Simulation summary

| Crystal | Symmetry | System | Method | Remark | Surface formation energy [J/m^2] |
|---|---|---|---|---|---|
| OsS2 | Pnnm | (100) surface, 4.5 Å film | PET-MAD-S 1.6 (machine-learned potential) | - | 2.16 |
| AlGaNP | R3m | (11-20) slab, 8.6 Å thin film | PBEsol | - | 0.45 |
| rock salt PbTe | - | (001) slab, 9.7 Å thin film | PBEsol | - | 0.27 |
| RuCaO3 | Pnma | (100) slab, 11.1 Å thin film | r²SCAN | - | 1.43 |
| CrB-type ScSi | Cmcm | (001) surface, 5.5 Å film | PBEsol | - | 1.68 |
| AlGa2As3 | Cmc21 | (010) surface, 3.5 Å film | PBEsol | - | 0.55 |
| C38-type AlMnGe | - | (001) slab, 5.8 Å thin film | r²SCAN | doubtful: it includes the strain energy of another functional's geometry | 1.19 |
| tr6-CaSi2 | - | (11-20) slab, 5.8 Å thin film | PBEsol | - | 0.90 |
| Fe2CoAu | Pmmm | (110) surface, 6.5 Å film | LDA | doubtful: it includes the strain energy of another functional's geometry | 2.14 |
| AlN | Fm-3m | (110) slab, 15.7 Å thin film | PBEsol | - | 3.39 |
| ordered Ga0.4Al0.6As | I-4m2 | (100) slab, 6.1 Å thin film | PBE+D3(BJ) | doubtful: it includes the strain energy of another functional's geometry | 0.96 |
| Zr3CN2 | Immm | (010) slab, 4.6 Å thin film | PET-OMat-S (machine-learned potential) | - | 1.34 |